Simulation summary

BEEF-vdW run on (110) La5AgIn4 surface [P4/mmm], slab thickness = 5.2 Å finished: work function = 3.0 eV
GGA-PBEsol run on (100) LaPd2Ga2 surface [P4/nmm], slab thickness = 6.6 Å finished: work function = 3.8 eV
HISS run on La3FeAl3Si2 [P-62m], (10-10) surface, 6.1 Å film finished: work function = 2.7 eV
HSE run on (100) LaBiTe surface [Pnma], slab thickness = 4.0 Å finished: work function = 3.9 eV
DFT-LDA run on PdF3 (palladium(II,IV) fluoride) [P321], (10-10)-oriented surface, slab thickness = 10.9 Å finished: work function = 8.2 eV
GGA-PBEsol run on (11-20) Ca4Mg3 surface [R-3], slab thickness = 14.9 Å finished: work function = 2.9 eV
HSE run on (110) NbMnRuIr surface [F-43m], slab thickness = 8.7 Å finished: work function = 4.6 eV
HSE run on VNiGe [P21/m], (001) surface, 6.7 Å film finished: work function = 4.7 eV